PET-MAD-S 1.6 (machine-learned potential) predicts that purple plague (AuAl2) (Fm-3m) (constrained to the AuGa2 lattice) has a polycrystalline P-wave velocity of 4.402 km/s, a v_t (polycrystal) of 2.243 km/s and a Debye characteristic temperature from elastic data of 281.2 K. Experiment gives unstrained AuAl2 (CaF2 type, Fm-3m) a Debye temperature of 297 K (calorimetric, from 1.4-4.2 K heat capacity, low-temperature calorimetry).